First-principles data

## trigonal Ga5AlN3As3 (space group P3m1)
BEEF-vdW results
mean density of states in a window of roughly ±0.4 eV centred on EF: 0.127 states/eV per atom

## alpha-Zn2V2O7
GGA-PBEsol results
remark: doubtful
effective mass of electrons: 2.50 mₑ

## monoclinic ZnPbHg6Se8 (space group Pm)
r²SCAN results
average distance from the Zn site to its 4 nearest neighbors: 2.488 angstrom

## trigonal AlSiSb (space group P3m1), +3% biaxial strain in the (11-20) plane, other dimensions held
MACE-MPA-0 (machine-learned potential) results
E_strained − E_unstrained: 19.25 meV per atom
mean in-plane normal stress in the tension-positive convention: 3.590 GPa

## monoclinic Mn3Cu2IrSi6 (space group C2/m)
r²SCAN results
Debye temperature from elastic constants: 417.2 K

## Ti4N (space group Cmce)
MACE-MPA-0 (machine-learned potential) results
remark: without LO-TO splitting
maximum zone-center phonon frequency (no LO-TO splitting): 534 cm⁻¹

## orthorhombic Mn3AlB4 (space group Pmmm), +1% biaxial strain in the (001) plane
GGA-PBEsol results
E_strained − E_unstrained: 2.666 meV per atom
mean in-plane normal stress in the tension-positive convention: 5.215 GPa

## rutile SnO2 (space group P4_2/mnm)
HSE results
remark: doubtful: two programs disagree under PBEsol
theoretical Eg (direct): 2.902 eV
experiment: band gap 3.6 eV (tetragonal)

## trigonal Mo4IrRhAl6 (space group P-3m1)
GGA-PBEsol results
ΔHf: -0.4 eV atom⁻¹

## hexagonal Hf2VB6 (space group P6/mmm)
GGA-PBEsol results
incompressibility: 268 GPa

## Rb3CrTe4 (space group I-43m), -1.5% biaxial strain in the (001) plane
r²SCAN results
magnetization M: 0.1 μB per atom

## rhombohedral LaFeO3, +2% uniaxial strain along [11-20], other dimensions held
r²SCAN results
average nearest-neighbor distance: 2.103 angstrom

## C2MgN2Se2 (space group P21/c)
DFT-LDA results
harmonic mean of the directional hole effective masses: 1.370 mₑ

## In2Ga3As2Bi3 (space group Imm2)
SevenNet-0 (machine-learned potential) results
incompressibility: 36 GPa

## orthorhombic NbV5 (space group Cmmm), -1.5% biaxial strain in the (001) plane, other dimensions held
HSE results
theoretical band gap Eg: 0.0 eV

## tetragonal Na2InScSe4 (space group I-4), on the lattice of Na2InGaSe4
N12-SX results
theoretical Eg (direct): 3.585 eV

## triclinic Rh4Au2Ni5 (space group P-1)
GGA-PBEsol results
mean density of states in a window of roughly ±0.4 eV centred on EF: 1.597 states/eV per atom
spin polarisation near the Fermi level: -18.89 %
largest atomic spin magnetic moment: 0.520 μ_B

## rhombohedral B5Al3N4As4 (space group R3m)
GGA-PBEsol results
theoretical band gap Eg: 0.0 eV

## monoclinic CuSn2Sb3 (space group Cm), +0.5% biaxial strain in the (001) plane
r²SCAN results
longest Cu bond length in the first coordination shell: 2.571 angstrom
lattice strain Δd/d0 of the (001) planes: -0.307 %

## SrZnBiF (space group P4/nmm), +0.5% biaxial strain in the (001) plane
r²SCAN results
lattice strain Δd/d0 of the (001) planes: -0.552 %

## tetragonal YAuAg (space group I4mm)
MACE-MPA-0 (machine-learned potential) results
ΔHf: -0.6 eV atom⁻¹

## orthorhombic SrGa2O4 (space group Pnma)
evGW0@r2SCAN results
theoretical band gap Eg: 5.0 eV
experiment: SrGa2O4 (phase not stated): optical gap 4.7 eV (optical absorption)

## hexagonal V2MoSe4Te2 (space group P-6m2)
r2SCAN+rVV10 results
mean density of states in a window of roughly ±0.2 eV centred on EF: 0.253 states/eV per atom
spin polarisation near the Fermi level: 28.98 %
largest atomic spin magnetic moment: 1.198 μ_B

## tetragonal Mg5AgIn (space group P4/mmm)
vdW-DF-C09 results
incompressibility: 46 GPa